1. NiPS₃ (C2/m), +3% biaxial strain in the (001) plane: PET-OMat-S+D3(BJ) (machine-learned potential) volume 18.7 Å³ per atom